Computed values

GGA-PBEsol run on BaZn2As2 [P-3m1], -1% biaxial strain in the (0001) plane finished: strong-absorption onset (α = 10 μm⁻¹) = 1.285 eV, reflectivity at 589 nm = 40.77 %, refractive index n (λ = 589 nm) = 3.815, extinction coefficient at 589 nm = 1.606, refractive index n (λ = 193 nm) = 0.977, extinction coefficient at 193 nm = 2.219